First-principles data

## Cu segregated to the coincidence interface between Rh(111) and TiN(001), A = 1.00 nm² per solute, coincidence lattice of 16:11 surface meshes, azimuthal rotation 4.3°, TiN strained by 2.4% and -0.8%
r2SCAN results
remark: not checked against measurements; an idealized interface, with no sites tried inside the TiN; the host has moments that may be an artifact; may not be fully relaxed
free-surface segregation energy from a substitutional site in bulk Rh (negative if bound) (solute on the TiN fracture surface): 1.90 eV